Formula, Symmetry, Case, Functional, Remark, Result
BiSiTe₃, -, "Pb_{Bi} in a sheet, sublattice concentration 1/6", PBEsol, doubtful, total spin magnetic moment of the cell 0.496 μ_B; maximum local spin moment 0.040 μ_B
BaIrO₆Sb(112̄0), P312, 10.6 Å thick, vdW-DF-cx, doubtful: it includes the strain energy of another functional's geometry, surface energy γ 1.01 J/m2
Sb₂Ti₆V, P6̄2m, "Nᵢ⁰, 27-atom supercell", rev-vdW-DF2, -, D(E) averaged from about 0.4 eV below to about 0.4 eV above E_F 1.022 states/eV per atom
Cs2LiSb, Cmcm, "(010) surface, 8.7 Å film", rev-vdW-DF2, -, ionization potential (IP) 1.70 eV
IrMg₄RhSn₂, P6̄m2, "Rh_{Mg}⁰ (next to 1 Ir, 4 Mg, 3 Rh and 3 Sn), 32-atom supercell", PBEsol, -, D(E) averaged from about 0.4 eV below to about 0.4 eV above E_F 0.430 states/eV per atom
LaYFe2CGe2, Cm, "(010) surface, 8.0 Å film", HSEsol, doubtful, work function Φ 3.76 eV
Ga₄In₂S₃Te₃, Cm, -, r2SCAN+D3(BJ)-ATM, -, formation energy from the elements -0.56 eV per atom
wurtzite-derived N₃PZn₂, -, "Se_{P}, sublattice concentration 1/6", HSE06, -, unit-cell edge length a 9.354 Å; b-axis length 5.453 Å; lattice parameter c 5.073 Å; average of the 4 shortest interatomic distances from the doping site 1.902 Å; relative change in mean atomic volume 2.899 %
MgNi₃(0001), P6₃/mmc, 8.2 Å thick, v2-sregTM, -, D(E) averaged from about 0.2 eV below to about 0.2 eV above E_F 0.894 states/eV per atom; electron spin polarization in an energy window around E_F -59.97 %; maximum local spin moment 0.543 μ_B
Ag₃Pt, C2/m, -, r²SCAN, -, shortest interatomic contact 2.841 Å
ClH₂HgN, Pmma, "V_{N}⁰, relative to the pure elements, supercell of 40 atoms", HSE06+D3(BJ), doubtful: it includes the strain energy of another functional's geometry, energy of formation 3.26 eV
Au₆BiSn₂(001), C2/c, 3.5 Å thick, PBEsol, -, D(E) averaged from about 0.2 eV below to about 0.2 eV above E_F 0.497 states/eV per atom
Mg₂Se₂Te₃Zn₃, Cm, "Cu_{Zn} (site 1 of 3), sublattice concentration 1/9", r²SCAN, -, calculated maximum bandgap in the neighbourhood of the Fermi energy 0.886 eV; calculated occupied-unoccupied gap 0.000 eV
CoFe₂Ge₈Ni, Immm, -, HSE06, doubtful, formation energy from the elements 0.17 eV per atom
CuGe₂Hf, P4/nmm, -, PET-OMAD-S (machine-learned potential), -, V/N 15.8 Å^3/atom
InCr3VTe8, R3m, -, vdW-DF2, -, D(E) averaged from about 0.4 eV below to about 0.4 eV above E_F 0.364 states/eV per atom; electron spin polarization in an energy window around E_F 72.42 %; maximum local spin moment 2.897 μ_B
Fe₁₃Ge₃, Pm3̄m, -, PBEsol, -, D(E) averaged from about 0.4 eV below to about 0.4 eV above E_F 0.976 states/eV per atom; electron spin polarization in an energy window around E_F -1.19 %; maximum local spin moment 2.478 μ_B
La2RhAs2, P63/mmc, -, r2SCAN+rVV10, -, formation energy from the elements -1.46 eV per atom
Co₂NiSi₅Ti, P3m1, "Ni_{Co}⁰ (next to 5 Si and 3 Ti), 36-atom supercell", HSE06, -, D(E) averaged from about 0.4 eV below to about 0.4 eV above E_F 0.264 states/eV per atom
CaI₆Th, C2/m, "ultrathin sheet, 1-layer slab", r²SCAN, -, "calculated direct gap E_g,dir 3.306 eV"
BaCuGa3, I4mm, -, HSE12s, -, D(E) averaged from about 0.4 eV below to about 0.4 eV above E_F 0.370 states/eV per atom
Ga3Al2P4Sb, Imm2, "(010) surface, 7.9 Å film", HSE06, doubtful: it includes the strain energy of another functional's geometry, surface energy γ 0.77 J/m2
CaGa₃Zn, I4̄m2, -, TM, doubtful: it includes the strain energy of another functional's geometry, formation energy from the elements -0.40 eV per atom
AsAuKRb, Ama2, "Zn_{Au}, sublattice concentration 1/8", N12, doubtful: it includes the strain energy of another functional's geometry, ΔE_sub 1.11 eV